| formula | space group | case | functional | result |
|---|---|---|---|---|
| CsBr2 | I4/mmm | (110) surface, 13.8 Å film | WC | surface energy 0.10 J/m2 |
| Rh6CoNiAl8 | I4/mmm | - | v2-sregTM | density of states within about 0.4 eV of the Fermi level 0.373 states/eV per atom |